Task: estimate the LDA result for Ba2CdSeO6 (Fm-3m) (remark: without LO-TO splitting).
Answer: ω_max(Γ) 686 cm-1

Task: estimate the PBEsol result for ZnPtTi (P4/nmm, No. 129) (remark: without LO-TO splitting).
Answer: ω_max(Γ) 282 cm-1

Q: What does PET-MAD-S 1.6 (machine-learned potential) give for LiLuSeTe (P3m1) (remark: without LO-TO splitting)?
A: The ω_max(Γ) is 352 cm-1.

Task: estimate the PET-MAD-S 1.6 (machine-learned potential) result for AlGa2InN2Sb2 (Pm, No. 6) (remark: without LO-TO splitting).
Answer: ω_max(Γ) 790 cm-1

Q: What does PBEsol give for Ga3In2As2Sb3 (R3m, No. 160) (-0.5% (10-10) biaxial strain) (remark: without LO-TO splitting)?
A: The ω_max(Γ) is 247 cm-1.

Q: What does PET-OMAD-S (machine-learned potential) give for Hg4MgSeTe4 (R3m, No. 160) (remark: without LO-TO splitting)?
A: The ω_max(Γ) is 285 cm-1.

Q: What does MACE-MPA-0 (machine-learned potential) give for Cd2PbSe3 (Imm2, No. 44) (remark: without LO-TO splitting)?
A: The ω_max(Γ) is 150 cm-1.

Task: estimate the r2SCAN result for Lu2NBi (P4/nmm, No. 129) (constrained to the La2NBi lattice) (remark: without LO-TO splitting).
Answer: ω_max(Γ) 516 cm-1